DFT results

interstitial indium near the interface between amorphous Al2O3 and the underlying amorphous InGaZn4O7, 4.7 Å into the amorphous InGaZn4O7 from interface 2, bonded to 5 O at charge +3 by HSE06 hybrid DFT (remark: one site in one model; shallow levels aren't counted; includes a wider rearrangement of the stack; the defect moves or rebonds away from this site) => stable charge q between the valence and conduction band edges of a-InGaZn4O7 3 e